First-principles data

Ca$_{2}$AgSi$_{3}$ [Fmmm, #69] by HSE06 + spin-orbit coupling -> undoped conductivity over relaxation time (300 K) 91 ×10¹⁸ per Ω m s, undoped conductivity over relaxation time (600 K) 91 ×10¹⁸ per Ω m s, undoped conductivity over relaxation time (900 K) 91 ×10¹⁸ per Ω m s
In$_{2}$HfS$_{3}$ [P2$_{1}$/m, #11] by HSE06 + spin-orbit coupling -> undoped conductivity over relaxation time (best conducting, 300 K) 0.58 ×10¹⁸ per Ω m s, undoped conductivity over relaxation time (best conducting, 600 K) 3.8 ×10¹⁸ per Ω m s, undoped conductivity over relaxation time (best conducting, 900 K) 8.7 ×10¹⁸ per Ω m s, undoped conductivity over relaxation time (second, 300 K) 0.39 ×10¹⁸ per Ω m s, undoped conductivity over relaxation time (second, 600 K) 2.7 ×10¹⁸ per Ω m s, undoped conductivity over relaxation time (second, 900 K) 6.5 ×10¹⁸ per Ω m s
Ba$_{2}$YInTe$_{5}$ [Cmc2$_{1}$, #36] by r²SCAN + spin-orbit coupling (remark: The undoped crystal's own electrons and holes change the coefficient by 10 μV/K or more up to 10¹⁸ per cm³ at 900 K, and the second set's often at heavier doping and lower temperature too. Those values hang on the gap, and on giving electrons and holes the same relaxation time. r2SCAN usually makes a gap too narrow. HSE06 gives these bands a gap of 1.14 eV) -> undoped conductivity over relaxation time (600 K) 0.00094 ×10¹⁸ per Ω m s, undoped conductivity over relaxation time (900 K) 0.028 ×10¹⁸ per Ω m s
SrRh$_{2}$B$_{2}$ [Fddd, #70] by r²SCAN + spin-orbit coupling (remark: The undoped crystal's own electrons and holes change the coefficient by 10 μV/K or more up to 10²¹ per cm³ at 300 K, up to 10²¹ at 600 K and up to 10²¹ at 900 K, and the second set's often at heavier doping and lower temperature too. Those values hang on the overlap, and on giving electrons and holes the same relaxation time. r2SCAN can close a real gap. HSE06 gives these bands no gap) -> undoped conductivity over relaxation time (a, 300 K) 140 ×10¹⁸ per Ω m s, undoped conductivity over relaxation time (a, 600 K) 140 ×10¹⁸ per Ω m s, undoped conductivity over relaxation time (a, 900 K) 140 ×10¹⁸ per Ω m s, undoped conductivity over relaxation time (b, 300 K) 120 ×10¹⁸ per Ω m s, undoped conductivity over relaxation time (b, 600 K) 120 ×10¹⁸ per Ω m s, undoped conductivity over relaxation time (b, 900 K) 130 ×10¹⁸ per Ω m s
Tm2NiAs2 [P63/mmc] by hybrid DFT (HSE06) -> undoped conductivity over relaxation time (a, 300 K) 99 ×10¹⁸ per Ω m s, undoped conductivity over relaxation time (a, 600 K) 110 ×10¹⁸ per Ω m s, undoped conductivity over relaxation time (a, 900 K) 110 ×10¹⁸ per Ω m s, undoped conductivity over relaxation time (c, 300 K) 50 ×10¹⁸ per Ω m s, undoped conductivity over relaxation time (c, 600 K) 47 ×10¹⁸ per Ω m s, undoped conductivity over relaxation time (c, 900 K) 45 ×10¹⁸ per Ω m s
HfNiSi [Pnma, #62] by HSE06 + spin-orbit coupling -> undoped conductivity over relaxation time (a, 300 K) 20 ×10¹⁸ per Ω m s, undoped conductivity over relaxation time (a, 600 K) 22 ×10¹⁸ per Ω m s, undoped conductivity over relaxation time (a, 900 K) 26 ×10¹⁸ per Ω m s, undoped conductivity over relaxation time (b, 300 K) 34 ×10¹⁸ per Ω m s, undoped conductivity over relaxation time (b, 600 K) 38 ×10¹⁸ per Ω m s, undoped conductivity over relaxation time (b, 900 K) 46 ×10¹⁸ per Ω m s
wurtzite BP by r²SCAN + spin-orbit coupling -> undoped conductivity over relaxation time (a, 600 K) 4.8e-05 ×10¹⁸ per Ω m s, undoped conductivity over relaxation time (a, 900 K) 0.0051 ×10¹⁸ per Ω m s, undoped conductivity over relaxation time (c, 600 K) 5.3e-05 ×10¹⁸ per Ω m s, undoped conductivity over relaxation time (c, 900 K) 0.0047 ×10¹⁸ per Ω m s
BiTeSe [C2/m, #12] by r²SCAN + spin-orbit coupling (remark: The undoped crystal's own electrons and holes change the coefficient by 10 μV/K or more up to 10¹⁹ per cm³ at 600 K and up to 10²⁰ at 900 K, and the second set's often at heavier doping and lower temperature too. Those values hang on the gap, and on giving electrons and holes the same relaxation time. r2SCAN usually makes a gap too narrow. HSE06 gives these bands a gap of 0.33 eV) -> undoped conductivity over relaxation time (best conducting, 300 K) 0.030 ×10¹⁸ per Ω m s, undoped conductivity over relaxation time (best conducting, 600 K) 1.4 ×10¹⁸ per Ω m s, undoped conductivity over relaxation time (best conducting, 900 K) 6.4 ×10¹⁸ per Ω m s, undoped conductivity over relaxation time (second, 300 K) 0.021 ×10¹⁸ per Ω m s, undoped conductivity over relaxation time (second, 600 K) 0.75 ×10¹⁸ per Ω m s, undoped conductivity over relaxation time (second, 900 K) 3.2 ×10¹⁸ per Ω m s
Hf$_{2}$ZrPd$_{4}$Sb$_{4}$ [I-42m, #121] by HSE06 + spin-orbit coupling -> undoped conductivity over relaxation time (a, 600 K) 0.00086 ×10¹⁸ per Ω m s, undoped conductivity over relaxation time (a, 900 K) 0.040 ×10¹⁸ per Ω m s, undoped conductivity over relaxation time (c, 600 K) 0.00091 ×10¹⁸ per Ω m s, undoped conductivity over relaxation time (c, 900 K) 0.042 ×10¹⁸ per Ω m s
Cu2BeSnSe4 [I-4] by HSE06 + spin-orbit coupling -> undoped conductivity over relaxation time (a, 600 K) 8.5e-05 ×10¹⁸ per Ω m s, undoped conductivity over relaxation time (a, 900 K) 0.0067 ×10¹⁸ per Ω m s, undoped conductivity over relaxation time (c, 600 K) 7.1e-05 ×10¹⁸ per Ω m s, undoped conductivity over relaxation time (c, 900 K) 0.0054 ×10¹⁸ per Ω m s
YAg$_{3}$Te$_{3}$ [R-3, #148] by r²SCAN + spin-orbit coupling -> undoped conductivity over relaxation time (600 K) 5e-05 ×10¹⁸ per Ω m s, undoped conductivity over relaxation time (900 K) 0.0048 ×10¹⁸ per Ω m s
CaPd$_{3}$O$_{4}$ [Pm-3n, #223] by r²SCAN + spin-orbit coupling (remark: The undoped crystal's own electrons and holes change the coefficient by 10 μV/K or more up to 10²⁰ per cm³ at 300 K, up to 10²¹ at 600 K and up to 10²¹ at 900 K, and the second set's often at heavier doping and lower temperature too. Those values, of which some even have their sign reversed, hang on the overlap, and on giving electrons and holes the same relaxation time. r2SCAN can close a real gap) -> undoped conductivity over relaxation time (300 K) 14 ×10¹⁸ per Ω m s, undoped conductivity over relaxation time (600 K) 25 ×10¹⁸ per Ω m s, undoped conductivity over relaxation time (900 K) 35 ×10¹⁸ per Ω m s
Ba3Sb2O [Pbam] by r²SCAN + spin-orbit coupling (remark: The undoped crystal's own electrons and holes change the coefficient by 10 μV/K or more up to 10¹⁸ per cm³ at 600 K and up to 10¹⁹ at 900 K, and the second set's often at heavier doping and lower temperature too. Those values, of which some even have their sign reversed, hang on the gap, and on giving electrons and holes the same relaxation time. r2SCAN usually makes a gap too narrow. HSE06 gives these bands a gap of 0.90 eV) -> undoped conductivity over relaxation time (300 K) 1.5e-05 ×10¹⁸ per Ω m s, undoped conductivity over relaxation time (600 K) 0.019 ×10¹⁸ per Ω m s, undoped conductivity over relaxation time (900 K) 0.24 ×10¹⁸ per Ω m s
SrTeS2 [C2/c, #15] by HSE06 + spin-orbit coupling -> undoped conductivity over relaxation time (900 K) 0.0026 ×10¹⁸ per Ω m s
HoB2C2 [P4/mbm] by r²SCAN + spin-orbit coupling (remark: The undoped crystal's own electrons and holes change the coefficient by 10 μV/K or more up to 10²¹ per cm³ at 300 K, up to 10²¹ at 600 K and up to 10²¹ at 900 K, and the second set's often at heavier doping and lower temperature too. Those values, of which some even have their sign reversed, hang on the overlap, and on giving electrons and holes the same relaxation time. r2SCAN can close a real gap. In the DFT code and without spin-orbit coupling, HSE06 gives these bands no gap) -> undoped conductivity over relaxation time (a, 300 K) 570 ×10¹⁸ per Ω m s, undoped conductivity over relaxation time (a, 600 K) 570 ×10¹⁸ per Ω m s, undoped conductivity over relaxation time (a, 900 K) 570 ×10¹⁸ per Ω m s, undoped conductivity over relaxation time (c, 300 K) 580 ×10¹⁸ per Ω m s, undoped conductivity over relaxation time (c, 600 K) 570 ×10¹⁸ per Ω m s, undoped conductivity over relaxation time (c, 900 K) 560 ×10¹⁸ per Ω m s
Cu$_{2}$HgSiSe$_{2}$S$_{2}$ [Fmm2, #42] by r²SCAN + spin-orbit coupling (remark: The undoped crystal's own electrons and holes change the coefficient by 10 μV/K or more up to 10¹⁸ per cm³ at 600 K and up to 10¹⁹ at 900 K, and the second set's often at heavier doping and lower temperature too. Those values, of which some even have their sign reversed, hang on the gap, and on giving electrons and holes the same relaxation time. r2SCAN usually makes a gap too narrow. HSE06 gives these bands a gap of 1.30 eV) -> undoped conductivity over relaxation time (c, 300 K) 4.5e-05 ×10¹⁸ per Ω m s, undoped conductivity over relaxation time (c, 600 K) 0.027 ×10¹⁸ per Ω m s, undoped conductivity over relaxation time (c, 900 K) 0.27 ×10¹⁸ per Ω m s